Computed values

| Formula | Symmetry | Theory | Result | experiment |
|---|---|---|---|---|
| BeO | Pbam | r2SCAN meta-GGA | heat of formation -2.96 eV/atom | BeO (bromellite, P63mc): formation enthalpy -609.4 kJ/mol (298.15 K) |
| LaRhTe | Pnma | r2SCAN meta-GGA | mass per unit volume 8.23 g/cm3; E_coh 5.16 eV/atom; Fermi-level density of states 0.03 per eV per atom | - |
| zircon-type PaSiO₄ | - | HSE06 hybrid DFT | calculated smallest direct gap 2.47 eV | - |
| PbGeTeO6 | P312 | r2SCAN meta-GGA | net spin moment 0.00 μB/atom | - |